compound & case & functional & remark & result \\
\hline
methylated amorphous SiO2 (a model of SiOCH), with 2.8 Si-CH3 and 1.4 OH per nm², carrying the product of O-H* + Mo(cht)(CO)3 → O-Mo(CO)3(cht·H)* & reaction Mo(CO)3(cht·H)* + H2 → MoH(CO)3* + cht·H2, surface cell area 1.45 nm², p = 10 Pa & transition-state theory on HSE06-D3(BJ)//r²SCAN+rVV10 & not checked against measurements; a higher saddle may lie on the way; one patch of a glass that a learned potential made; the precursor's own reaction is doubtful; the slab may have a lower form; with estimated vibrations & log10 of the site-normalized net reaction rate in s⁻¹ at 150 °C, with competing channels neglected -8.9; log10 of the site-normalized net reaction rate in s⁻¹ at 250 °C, with competing channels neglected -6.8; log10 of the site-normalized net reaction rate in s⁻¹ at 350 °C, with competing channels neglected -5.3; log10 of the site-normalized net reaction rate in s⁻¹ at 450 °C, with competing channels neglected -4.3 \\
clean copper (111) surface & reaction Ir(MeCp)(chd) → Ir(chd)* + MeCp* (Ir(MeCp)(chd) = (1,3-cyclohexadiene)(methylcyclopentadienyl)iridium) at a full inhibitor layer of aniline (bound by aniline → C6H6N* + ½ H2; 5.4 per nm²), surface cell area 1.48 nm², p = 10 Pa & transition-state theory on r²SCAN+rVV10 & not checked against measurements; a surface atom is drawn up, over an unknown barrier; from a constrained structure, not a true saddle; with estimated vibrations & base-10 logarithm of the Arrhenius A factor for reaction from the adsorbed precursor state in s⁻¹ at 250 °C 13.8; common logarithm of the forward reaction rate coefficient (per second, from the adsorbed state) at 250 °C -21.8 \\
clean tungsten (110) surface & reaction LaCp3 → C15H14La* + H* (by C-H scission; LaCp3 = tris(cyclopentadienyl)lanthanum) at a full inhibitor layer of aniline (bound by aniline → C6H6N* + ½ H2; 2.7 per nm²), surface cell area 1.48 nm², p = 10 Pa & transition-state theory on r²SCAN+rVV10 & not checked against measurements; an unconfirmed saddle; assumes that the H is carried off; the inhibitors move aside, over an unknown barrier; with estimated vibrations & log10 of the site-normalized net reaction rate in s⁻¹ at 150 °C, with competing channels neglected -2.5; log10 of the site-normalized net reaction rate in s⁻¹ at 250 °C, with competing channels neglected -1.6; log10 of the site-normalized net reaction rate in s⁻¹ at 350 °C, with competing channels neglected -1.7 \\
native-oxide model for ruthenium consisting of a disordered RuO$_2$ layer on Ru(0001) with 3.8 OH per square nanometre & reaction [C4H11O3P]* + Ru(tmm)(CO)3 → [C4H11O3P]Ru(tmm)(CO)2* + CO (Ru(tmm)(CO)3 = tricarbonyl(trimethylenemethane)ruthenium) at a full inhibitor layer of butylphosphonic acid (bound by BuPO3H2 + OH* → PC4H10O3* + H2O; 3.8 per nm²), surface cell area 1.57 nm², p = 10 Pa & transition-state theory on rev-vdW-DF2//r²SCAN+rVV10 & not checked against measurements; its electronic state is in doubt; one patch of a glass that a learned potential made; with estimated vibrations & Arrhenius activation energy referenced to the adsorbed state at 250 °C 2.04 eV; common logarithm of the forward reaction rate coefficient (per second, from the adsorbed state) at 250 °C -6.9; lg(k$_{rev}$/s⁻¹), T = 250 °C 6.2; Arrhenius activation energy of the gaseous product's desorption step, 250 °C 0.40 eV; 250 °C desorption rate constant of the gaseous product, as log10(k/s⁻¹) 10.5; log10 of the reactive sticking probability at 250 °C -19.9 \\
bare Mo(110) & reaction AlCl3 → AlCl* + Cl* + Cl* (in which further bonds part too), 1.12 nm² cell & RPBE//r²SCAN+rVV10 & r2SCAN+rVV10 missed its lab check on barriers; the saddle may be that of another motion & activation energy E$_a$ referenced to the adsorbed state 0.17 eV; ΔE$_{TS}$ (vs. separated reactants) -1.33 eV \\
TiN (100), bare & reaction RuO4 → RuO4* (between the inhibitors) at a full inhibitor layer of 1-hexyne (bound by BuCCH → C6H9* + ½ H2; 5.6 per nm²), 1.78 nm² periodic slab model & optB88-vdW//r²SCAN+rVV10 & not checked against measurements; its electronic state is in doubt; the adsorbed precursor is ionized, so this holds only at about one per cell; the inhibitors move aside, over an unknown barrier; the top may be a constrained point on the way into the layer & activation energy E$_a$ referenced to the adsorbed state 0.28 eV \\
bare Ru(0001) & reaction Cu(hfac)2 → Cu(hfac)* + hfac* (Cu(hfac)2 = bis(hexafluoroacetylacetonato)copper) at a full inhibitor layer of aniline (bound by aniline → C6H6N* + ½ H2; 1.9 per nm²), 1.57 nm² cell & optB88-vdW//r²SCAN+rVV10 & not checked against measurements & reaction energy from the separated reactants to the adsorbed products -3.23 eV \\
a-MoO$_3$ with 4.1 OH/nm² (Mo native oxide model) & H2 adsorbed on a full inhibitor layer of acetic acid (bound by AcOH + OH* → C2H3O2* + H2O; 4.1 per nm²), surface cell area 1.46 nm², p = 10 Pa & transition-state theory on HSE06-D3(BJ)//r²SCAN+rVV10 & r2SCAN+rVV10 missed its lab check on layers' densities and losses; one patch of a glass that a learned potential made; the reference surface relaxed to a lower form & lg θ$_{eq}$ for molecular adsorption at 250 °C, with no reactions considered -7.6 \\
OH-terminated monoclinic HfO$_2$($\bar{1}$11) (2.3 terminal and 2.3 bridging OH nm⁻²) & reaction MoO2Cl2 → MoO2Cl* + Cl* at a full inhibitor layer of butanethiol (bound by BuSH + OH* → C4H9S* + H2O; 3.8 per nm²), surface cell area 1.31 nm², p = 10 Pa & transition-state theory on ωB97M-V//r²SCAN+rVV10 & not checked against measurements; from a constrained structure, not a true saddle; the top may be a constrained point on the way into the layer; the top of the way in, as none of the reaction's own was located; with estimated vibrations & common logarithm of the forward reaction rate coefficient (per second, from the adsorbed state) at 400 °C 6.5 \\
bare TiSi$_2$(001) in the C54 phase & bis(ethylbenzene)molybdenum adsorbed, 1.57 nm² periodic slab model & transition-state theory on rev-vdW-DF2//r²SCAN+rVV10 & not checked against measurements; a structure isn't fully relaxed; the adsorbed molecule has a nearly broken bond; the slab has a lower form & Arrhenius activation energy for molecular desorption (250 °C) 2.61 eV; log10 of the rate coefficient for molecular desorption in s⁻¹ at 150 °C -11.3; log10 of the rate coefficient for molecular desorption in s⁻¹ at 250 °C -5.3; log10 of the rate coefficient for molecular desorption in s⁻¹ at 350 °C -1.3; log10 of the rate coefficient for molecular desorption in s⁻¹ at 450 °C 1.6 \\
Si(100)-(2×1), with one H on each dimer atom, carrying the product of Si-H* + Ru(EtCp)(dmpd) → Si-Ru(EtCp)* + Hdmpd & H2 adsorbed, 1.18 nm² cell & transition-state theory on rev-vdW-DF2//r²SCAN+rVV10 & not checked against measurements; the reference surface relaxed to a lower form & Arrhenius activation energy for molecular desorption (250 °C) 0.18 eV; log10 of the rate coefficient for molecular desorption in s⁻¹ at 150 °C 9.7; log10 of the rate coefficient for molecular desorption in s⁻¹ at 250 °C 10.1; log10 of the rate coefficient for molecular desorption in s⁻¹ at 350 °C 10.3; log10 of the rate coefficient for molecular desorption in s⁻¹ at 450 °C 10.5 \\
OH-passivated 4H-SiC(0001) (one Si–OH bond per topmost Si) & tetrakis(ethylmethylamido)hafnium adsorbed, 1.80 nm² periodic slab model & rev-vdW-DF2//r²SCAN+rVV10 & not checked against measurements; on the hexagonally stacked one of this polytype's two terraces & molecular adsorption energy (negative if bound) -0.68 eV \\
Si$_{0.5}$Ge$_{0.5}$(100) terminated with OH on the Si atom and H on the Ge atom of every dimer, on alternate sides of the row & reaction O-[C3H9Si]* + MoO2Cl2 → O-MoOCl2(O[C3H9Si])* at a full inhibitor layer of (dimethylamino)trimethylsilane (bound by SiMe3(NMe2) + H* → SiC3H9* + C2H7N; 3.3 per nm²), 1.22 nm² periodic slab model & rev-vdW-DF2//r²SCAN+rVV10 & not checked against measurements; one random arrangement of the alloy & reaction energy from the separated reactants to the adsorbed products 0.86 eV \\
amorphous InGaZnO$_4$ with 6.9×10¹⁴ OH/cm² & reaction Ru(PhEt)(Et-chd) → Ru(PhEt)* + Et-chd (Ru(PhEt)(Et-chd) = (1-ethyl-1,4-cyclohexadiene)(ethylbenzene)ruthenium), surface cell area 1.16 nm², p = 10 Pa & transition-state theory on rev-vdW-DF2//r²SCAN+rVV10 & this method missed its lab check on sticking probabilities; a lower path may exist; crowded by its periodic images; one patch of a glass that a learned potential made; the saddle may be that of another motion; the slab has a lower form; with estimated vibrations & Arrhenius activation energy referenced to the adsorbed state at 250 °C 1.56 eV; common logarithm of the forward reaction rate coefficient (per second, from the adsorbed state) at 250 °C -1.6 \\
hydroxylated wz-ZnO(0001) slab with a bridging OH surface density of 5.6 nm⁻² & HfCl4 adsorbed on a full inhibitor layer of aniline (bound by aniline + OH* → C6H6N* + H2O; 4.9 per nm²), less one molecule per cell,, 1.44 nm² periodic slab model & HSE06-D3(BJ)//r²SCAN+rVV10 & not checked against measurements; the polar slab has an unscreened field & molecular adsorption energy (negative if bound) -0.72 eV \\
bare Co(0001) & dimethylbis(methylcyclopentadienyl)hafnium adsorbed, 1.47 nm² cell & rev-vdW-DF2//r²SCAN+rVV10 & this method missed its lab check on desorption & molecular adsorption energy (negative if bound) -1.18 eV \\
clean platinum (111) surface & reaction Hf(MeCp)2Me(OMe) → Hf(MeCp)2(OMe)* + Me* (Hf(MeCp)2Me(OMe) = methoxo(methyl)bis(methylcyclopentadienyl)hafnium), 1.07 nm² periodic slab model & optB88-vdW//r²SCAN+rVV10 & not checked against measurements; its electronic state is in doubt & adsorbed-product state energy with respect to the isolated reactants (with annealing of the surface) -3.34 eV \\
clean distorted cubic-phase TaN(100) & reaction Ru(EtCp)2 → Ru(EtCp)* + EtCp* (Ru(EtCp)2 = bis(ethylcyclopentadienyl)ruthenium), surface cell area 1.54 nm², p = 10 Pa & transition-state theory on r²SCAN+rVV10 & this method missed its lab check on sticking probabilities; a higher saddle may lie on the way; a structure isn't fully relaxed; the ideal slab's distortion is peculiar to this cell; the saddle may be that of another motion & Arrhenius activation energy referenced to the adsorbed state at 250 °C 0.86 eV; base-10 logarithm of the Arrhenius A factor for reaction from the adsorbed precursor state in s⁻¹ at 250 °C 12.4; common logarithm of the forward reaction rate coefficient (per second, from the adsorbed state) at 250 °C 4.1; lg(k$_{rev}$/s⁻¹), T = 250 °C -10.0; log10 of the reactive sticking probability at 250 °C -2.8 \\
a-Al$_2$O$_3$/O-Ru(C$_6$H$_6$)(chd·H)* with 7.2 OH nm⁻², formed via O-H* + Ru(C$_6$H$_6$)(chd) → O-Ru(C$_6$H$_6$)(chd·H)* & reaction Ru(C6H6)(chd·H)* + H2 → Ru(chd·H)(H2)* + C6H6 (with the co-reactant's H-H bond parted), surface cell area 1.11 nm², p = 10 Pa & transition-state theory on optB88-vdW//r²SCAN+rVV10 & not checked against measurements; a higher saddle may lie on the way; a lower path may exist; one patch of a glass that a learned potential made; the slab has a lower form; with estimated vibrations & Arrhenius activation energy referenced to the adsorbed state at 250 °C 0.95 eV; common logarithm of the forward reaction rate coefficient (per second, from the adsorbed state) at 250 °C 2.9; log10 of the reactive sticking probability at 250 °C -9.7 \\
W native oxide, modeled as a-WO$_3$ with 4.1 OH/nm² & HfCl4 adsorbed on a full inhibitor layer of 3-hexyne (bound by hexyne + H* → C6H11*; 2.7 per nm²), less one molecule per cell,, 1.46 nm² periodic slab model & r²SCAN+rVV10 & not checked against measurements; one patch of a glass that a learned potential made; the adsorbed precursor has a lower state, perhaps behind a barrier & molecular adsorption energy (negative if bound) -1.03 eV \\